interstitial O in a-InGaZnO₄ at a reduced density of 4.75 g/cm³, site forming a peroxide in charge state 0, one O bonded to Ga (1.91 Å) and In (2.21 Å), the other to Zn (2.06 Å) and In (2.22 Å) | HISS (remark: a learned potential made the glass; not checked against measurements, and a related check on crystals missed; a single hole may be bound too weakly; one site in one model; a lower form of another sort isn't counted) | effective electron–electron correlation energy U: -0.63 eV
reaction Co(CO)* → Co* + CO* on Si-terminated CoSi2(111) precovered with 16.1 Si per nm², A = 1.12 nm² | r²SCAN+rVV10//rev-vdW-DF2 (remark: this method puts whole depositions too far uphill) | reaction energy at infinite separation of the adsorbed species: 1.85 eV
Si(111), with one H on each top Si atom, etch step (*Si)GeHF2 + HF(g) → *SiH + GeHF3(g) (HF breaking the last Ge-Si back bond), 1.15 nm² cell | RPBE//r²SCAN+rVV10 (remark: not checked against measurements) | E_ads of the reactant (negative if bound): -0.15 eV | ΔE (separated reactants → separated products): -0.28 eV | reaction energy before product desorption (relative to isolated reactants): -0.12 eV | desorption energy of the gas-phase product: -0.16 eV
interstitial H in a non-crystalline In-Ga-Zn mixed oxide (In:Ga:Zn = 5:1:6 by moles of metal), realization no. 1 of the 162-atom cell | DFT (r2SCAN) (remark: a learned potential made the glass; not checked against measurements; the RPA puts such levels lower in energy; the trap may ionise in a larger cell) | energy of the conduction band minimum relative to the (+1/-1) transition level, between each charge state's most favourable site: -1.00 eV
hydroxyl-covered wurtzite ZnO(0001) (bridging OH coverage 5.6 nm⁻²), reaction OH* + BuSH → SBu* + H2O (BuSH = butanethiol), 1.08 nm² supercell, gas pressure 10 Pa | transition-state theory on optB88-vdW//r²SCAN+rVV10 (remark: r2SCAN+rVV10 missed its lab check on sticking probabilities; an upper limit; includes a rearrangement of the surface; no saddle was found; the polar slab has an unscreened field; with estimated vibrations) | log10 of the net turnover frequency in s⁻¹ at 150 °C, neglecting competing reactions: 4.4 | log10 of the net turnover frequency in s⁻¹ at 250 °C, neglecting competing reactions: 4.4 | log10 of the net turnover frequency in s⁻¹ at 350 °C, neglecting competing reactions: 4.3 | log10 of the net turnover frequency in s⁻¹ at 450 °C, neglecting competing reactions: 4.3
In₂O₃ in the amorphous phase, O atom (neighbours In at 2.08 Å (which has 5 O), In at 2.09 Å (6 O), In at 2.21 Å (5 O); 3.61 Å from the defect) at an O vacancy (charge 0; the missing O was bonded to 3 In; nearest metals In at 1.9 Å, In at 2.4 Å, In at 3.1 Å, In at 3.7 Å and In at 3.8 Å) | DFT (r2SCAN) (remark: such values missed their lab check; a learned potential made the glass; the structure isn't a minimum in HSE06; it may ionize in a larger cell; includes a lasting rearrangement of the glass) | nuclear quadrupole coupling constant C_Q of ¹⁷O: 4.61 MHz | EFG asymmetry parameter η: 0.39
the gas-phase dissociative ionization e⁻ + ScCp2 → ScCp⁺ + Cp + 2 e⁻ | ωB97M-V//ωB97X-D3(BJ) (remark: not checked against measurements) | thermochemical threshold at 0 K: 9.89 eV
SiO₂(101) (α-cristobalite, 4.9 single silanols/nm²), band of the scissor of SiH2 bonded to I and O (one mode per cell) at the reacting site after the step O-H* + SiH2I2 → O-SiH2I* + HI, simulation cell of 1.6 nm² | DFT (PBEsol) (remark: not checked against measurements; the product may have lower forms) | IR intensity per cell with the field normal to the surface: 2.6 km/mol
HI adsorbed on TiN(111), with a full layer of NH in the places of the next N, coverage 1.08 per nm², reacted: split into I (unbound) and H (on N), 1 I-H bond opened | vdW-DF2 (remark: not checked against measurements; an idealized termination; other products may be lower) | energy change on reactive adsorption of the gas-phase molecule (negative if exothermic): -0.78 eV
the gas-phase dissociative ionization e⁻ + SbH2(OEt) → SbH(OEt)⁺ + H + 2 e⁻ | B2GP-PLYP-D3(BJ)//ωB97X-D3(BJ) (remark: not checked against measurements) | thermochemical threshold at 0 K: 10.18 eV
β1-NiZn, r2SCAN lattice parameters and atomic positions | LAK | areal ballistic conductance for transport normal to the (001) plane: 1.05 ×10¹⁵ S/m² | areal ballistic conductance for transport normal to the (100) plane: 0.659 ×10¹⁵ S/m² | areal ballistic conductance for transport normal to the (110) plane: 0.575 ×10¹⁵ S/m² | areal ballistic conductance for transport normal to the (101) plane: 0.776 ×10¹⁵ S/m² | areal ballistic conductance for transport normal to the (111) plane: 0.721 ×10¹⁵ S/m²
antipolar orthorhombic (Pbca) ZrO2 with Lu on 6.25% of the cation sites and Ta on 6.25% of the cation sites, stress-free, one quasi-random Zr28Lu2Ta2O64 cell | HSE06 on r²SCAN+rVV10 geometries (remark: not checked against measurements) | computed E_gap (counting any defect levels): 5.25 eV
ring opening of adsorbed cyclo[C(O)CCHCHCCHCHCH₂] to CCHCHCCHCHCH₂CO* on Rh(211) | optB88-vdW//rev-vdW-DF2 (remark: the same calculation in rev-vdW-DF2 missed its lab check) | ETS − EIS, with the adsorbed reactant as initial state: 0.35 eV
SiHF2 adsorbed on Ni-terminated δ-Ni2Si(100) (axes b < a < c) | RPBE//rev-vdW-DF2 (remark: the same calculation in rev-vdW-DF2 missed its lab check) | energy of formation from HF(g), SiH₄(g) and H₂(g): -3.19 eV
amorphous oxide with a metal composition of In:Ga:Zn = 4:2:3, O atom (bonded to 2 In, 1 Ga and 1 Zn; 2.53 Å from the defect) at interstitial H (charge -1; as H on metal; nearest metals Zn at 1.7 Å, In at 2.0 Å, Ga at 2.5 Å, Zn at 3.0 Å and In at 3.1 Å) | DFT (r2SCAN) (remark: such values missed their lab check; a learned potential made the glass; usually not the lowest form at this charge; includes a lasting rearrangement of the glass) | nuclear quadrupole coupling constant C_Q of ¹⁷O: 3.08 MHz | EFG asymmetry parameter η: 0.72
Mg in the Σ = 5 (210) symmetric tilt boundary of fcc Cu, tilt axis [001], substitutional solute on the Cu site, 1.17 atoms nm⁻² | DFT (r2SCAN) | d_min(Mg-Cu): 2.67 Å | Q_Bader of solute Mg: 1.58 e | GB expansion along the plane normal, referenced to the clean GB: 0.08 Å
bare (110) face of RuAl, surface Al atom (bonded to 6 Ru and 4 Al, and to Al of the adsorbate; 0.1 Å below the adsorbate-free surface's top heavy atom) beside intact adsorbed AlMe3, adsorbed at a surface density of 1.00 × 10¹⁴ per cm² | r²SCAN ΔSCF on r²SCAN+rVV10 geometries (remark: its lab check passed, but had no case like this) | XPS chemical shift of Al 2p3/2 from the substrate component: 0.11 eV | initial-state contribution to the Al 2p3/2 core-level shift relative to the substrate peak: 0.27 eV | final-state contribution to the Al 2p3/2 core-level shift relative to the substrate peak: -0.16 eV
reaction cyclo[C(CH3)(SiH)CHCHCHCH]* → (MeCp)* + SiH* on Sc/Si-terminated ScSi(010) (axes c < a < b) | harmonic transition-state theory on rev-vdW-DF2 (remark: this method missed its lab check on barriers; the program warned about an electronic state) | decadic logarithm of the forward rate coefficient in s⁻¹ at 200 °C: 9.8 | decadic logarithm of the forward rate coefficient in s⁻¹ at 300 °C: 10.2 | decadic logarithm of the forward rate coefficient in s⁻¹ at 400 °C: 10.5 | log₁₀(k_−1/s⁻¹), reverse step, per site with θ = 1 for each reacting adsorbate, T = 300 °C: -3.7
gas-phase dissociative electron attachment e⁻ + SiHMe2 → SiMe2⁻ + H | r²SCAN-D4//ωB97X-D3(BJ) (remark: not checked against measurements) | thermochemical threshold at 0 K: 2.38 eV
wurtzite gallium nitride, W interstitial (Wᵢ), charge +3, spin 1/2, about Cs symmetry, nucleus: Ga with 3 N at 1.94 to 1.95 Å, 1 W at 2.40 Å and 5 Ga at 2.48 to 2.56 Å, part of the defect, 2.4 Å from the atom with the most spin | r²SCAN on HSE06 geometries (remark: the isotropic part lacks core polarization; in a test radical the isotropic part was over 25% off the all-electron value) | Fermi contact term for ⁶⁹Ga: -465 MHz | ⁶⁹Ga anisotropic hyperfine parameter b (A∥ = a + 2b): -10.7 MHz
amorphous In-Ga-Zn oxide (In:Ga:Zn = 1:1:2), In atom (bonded to 5 O and 1 H; to 5 O without the defect; 2.05 Å from the defect) at interstitial H (charge -1; as H on metal; nearest metals Zn at 1.7 Å, In at 2.1 Å, Zn at 2.3 Å, Ga at 2.6 Å and In at 3.2 Å) | HSE06 on r²SCAN geometries (remark: such values missed their lab check, which had only other elements; a learned potential made the glass; usually not the lowest form at this charge) | ¹¹⁵In nuclear quadrupole coupling constant (C_Q): -246 MHz
the aqueous conversion of [Sc(HO2)3(H2O)3] (distorted dodecahedral, singlet, ligand bound by 3 O and 2 OH, protonated at O and coordinated O ×2) to [Sc(HO2)3(H2O)] (pentagonal bipyramidal, singlet, ligand bound by 3 O and 3 OH, protonated at coordinated O ×3), balanced by liquid water; ligand, in any protonation state: peroxide | LC-ωPBE-D3(BJ)/SMD//B3LYP-D4 with no outer waters (remark: not checked against measurements) | standard Gibbs energy change at 25 °C: -13.5 kJ/mol
aqueous-phase reaction of H2O with Si(SiH₃)₂(OH)-SiH₃ (Si cluster model) that breaks the Si-Si bond, 2 further explicit waters, in pure water, a second alternative to the lowest path found, direct path with no adduct | DLPNO-CCSD(T)/CBS//B3LYP-D4 plus ωB97M-V/SMD solvation (remark: this method missed its lab check) | Gibbs free energy of activation ΔG‡ at 25 °C for the greatest climb from the reactants or any previously reached minimum: 137.1 kJ/mol
protolytic equilibrium [MoOF(OH)₂(H₂O)₂] ⇌ H⁺ + [MoOF(OH)₃]⁻ + H₂O in aqueous medium | r²SCAN-D4/SMD//B3LYP-D4 with 12 explicit outer waters (remark: the same calculation in ωB97M-V/SMD missed its lab check; the method's mean absolute error on like measurements is 2.6 log units) | pKa value at 25 °C: 6.0
the reaction Mo(CO)5* → Mo(CO)4* + CO* on Mo(110) | rev-vdW-DF2 (remark: this method missed its lab check; the barrier may be too low, as DFT didn't follow the whole path) | ETS − EIS, with the adsorbed reactant as initial state: 0.24 eV
O_i in a supercell of m-HfO₂(010) between TiN(001) electrode slabs with an added 7.5 O per nm², located in the electrode at a distance of 2.4 Å from interface #1, areal concentration 9.4×10¹³ cm⁻² | hybrid DFT (HSE06) (remark: one site in one model; the defect moves or rebonds away from this site) | net Bader charge of the O atom: -1.44 e
amorphous In-Ga mixed oxide with a molar In-to-Ga ratio of 3:1, O atom (bonded to 3 In and 1 Ga; 3.65 Å from the defect) at interstitial H (charge -1; as a hydroxyl; nearest metals In at 2.6 Å, Ga at 2.6 Å, In at 2.8 Å, In at 2.8 Å and In at 3.1 Å) | DFT (r2SCAN) (remark: such values missed their lab check; a learned potential made the glass; it may ionize in a larger cell; metals trap two of the electrons, and in HSE06 such forms are almost never as stable as charge +1; includes a lasting rearrangement of the glass) | nuclear quadrupole coupling constant C_Q of ¹⁷O: 2.25 MHz | EFG asymmetry parameter η: 0.37
reaction Ti(N(CH3)2)Cl* → Ti(N(CH3)2)* + Cl* on Al-terminated γ-TiAl(110) | r²SCAN+rVV10//rev-vdW-DF2 (remark: the same calculation in rev-vdW-DF2 missed its lab check; the energy of spin polarization is rev-vdW-DF2's; the slab's lower magnetic state isn't used) | ETS − EIS, with the adsorbed reactant as initial state: 1.10 eV
gaseous IrCp(NMe3), name: (cyclopentadienyl)(trimethylamine)iridium | B2GP-PLYP-D3(BJ)//ωB97X-D3(BJ) (remark: not checked against measurements) | vertical ionization potential: 5.60 eV | adiabatic IP (cation undergoes rearrangement): 5.22 eV | AEA (anion rearranges): 0.34 eV | anion vertical detachment energy (after anion rearrangement): 0.93 eV
aqueous-phase OH⁻ attack cleaving the Hf–N linkage of the Hf(OH)₃-NHHf(OH)₃ cluster representing an oxidized hafnium nitride surface, hydrolysis reaction, 3 additional explicit waters, etchant concentration 1 mol/L | ωB97M-V/C-PCM//B3LYP-D4 (remark: this method missed its lab check; includes the metal's uptake of water; the metal may hold too few waters; forms with a further bridge, which can be much lower, were left out) | Gibbs energy change ΔG for forming the prereaction complex from the separated reactants at 25 °C: -220.7 kJ/mol | free energy barrier to Hf–N bond breaking measured from the isolated reactants at 25 °C: -174.5 kJ/mol | ΔG of the product complex vs. separated reactants (25 °C): -228.1 kJ/mol
initially clean Al(111) after adsorption of 3.6 H atoms per nm², cell area 0.83 nm² | r²SCAN+rVV10 (remark: from a provisional projection) | back-bond strength as mean ICOHP before modification, Al–Al bonds that stay intact at surface Al bonding to 1 added H: -1.97 eV | mean ICOHP of remaining aluminum–aluminum back bonds after the modification at surface Al attached to 1 added H: -1.80 eV
isolated neutral Cr–Re diatomic system, lowest electronic state found, relative to the separated-atom limit | scalar-relativistic CCSD(T) (remark: not checked against measurements; lacks spin-orbit coupling, which matters here; less sure, as one determinant describes the pair poorly) | interatomic potential at 1.6 Å: 2.122 eV